Calculated properties

MS-B86bl gives K2PdS2 [Cmc2_1] a theoretical smallest direct gap of 1.900 eV.
DFT (r2SCAN) gives Ti6O [P-31m] (+2.4% strain applied along the [0001] axis) a theoretical band gap of 0.0 eV.
PBEsol+D3 predicts that NH4At [Imm2] has a hole mass (harmonic mean over directions) of 1.385 m_e.
DD-RSH-CAM+SOC gives RbTlSn2Cl6 [R3] a theoretical band gap of 3.7 eV.